Task: estimate the LAK result for interstitial O in a stack of monoclinic ZrO2(010) between TiN(001) electrodes with 5.5 more O per nm² (4.3 Å from the electrode's outer plane at interface 1, in the monoclinic ZrO2, 9.2×10¹³ per cm²) (remark: one site in one model; the defect moves or rebonds away from this site; includes a wider rearrangement of the stack; only its sign was checked against measurements).
Answer: shift of the electron barrier (positive if the effective work function rises) 0.14 eV

Task: estimate the r²SCAN result for a W vacancy in a stack of orthorhombic Hf0.5Zr0.5O2 between W(001) electrodes with 6.0 more O per nm² (in the electrode's outer plane at interface 1, at a site bonded to 2 O + 6 W, 7.5×10¹³ per cm²) (remark: one site in one model; includes another atom's leaving its site; includes a wider rearrangement of the stack; another form of the defect shifts it differently; only its sign was checked against measurements).
Answer: shift of the electron barrier (positive if the effective work function rises) -0.18 eV